Calculated properties

In<sub>2</sub>Hf<sub>2</sub>O<sub>7</sub> (C2/m, #12)
functional: r²SCAN
V/N: 15.0 Å3/atom